DFT results

With hybrid DFT (HSE06), we obtain for Ni on Al's site in wurtzite AlN (P63mc) (charge 0, spin 3/2, about C3v symmetry, nucleus: N with 4 Al at 1.89 to 1.90 Å, 4.78 Å from the atom with the most spin, mean of 9 alike) a nitrogen-14 hyperfine interaction tensor eigenvalue closest to zero of 0.24 MHz, an intermediate-magnitude principal value of the ¹⁴N hyperfine tensor of 0.25 MHz, a largest-magnitude principal component of the nitrogen-14 hyperfine interaction of 0.84 MHz and a part of the ¹⁴N hyperfine constant a_iso due to core-electron spin polarization of -0.14 MHz.

With hybrid DFT (HSE06), we obtain for Zn at the B position in cubic BN (charge +1, spin 1, about C3v symmetry, nucleus: N with 3 B at 1.52 to 1.54 Å and 1 Zn at 1.83 Å, with the most spin, mean of 3 alike) a nitrogen-14 hyperfine interaction tensor eigenvalue closest to zero of -1.56 MHz, an intermediate-magnitude principal value of the ¹⁴N hyperfine tensor of -2.98 MHz, a largest-magnitude principal component of the nitrogen-14 hyperfine interaction of 22.6 MHz and a part of the ¹⁴N hyperfine constant a_iso due to core-electron spin polarization of -8.97 MHz.